Computed values

r2SCAN meta-GGA run on La2Ga3Si (P6/mmm, hexagonal) finished: cell volume per atom = 23.1 Å³ per atom
r2SCAN+rVV10 run on TlSbTe2 (C2/c) finished: calculated density = 6.87 g/cm^3, cohesive energy = 2.73 eV atom⁻¹, N(E_F) = 0.027 per eV per atom; vs experiment: TlSbTe2 (R-3m): density 7.34 g/cm³ (X-ray density)
HSE06 hybrid DFT run on sulvanite-type Cu3NbTe4 (P-43m) finished: theoretical minimum vertical gap between the valence and conduction bands = 2.08 eV, calculated density = 6.04 g/cm^3, ΔE vs. competing phases = -102 meV per atom
r2SCAN+U run on lithium vanadyl silicate (C2/m, monoclinic) finished: theoretical minimum vertical gap between the valence and conduction bands = 2.32 eV